Hf2ZrSnSe8 in P3m1 by M08-SO -> theoretical smallest direct gap 3.671 eV
Hf2SnS4Se2 in #164, +3.6% shear strain between [0001] and [1-100] by rVV10 -> energy relative to the unstrained cell 0.674 meV/atom, shear stress 0.235 GPa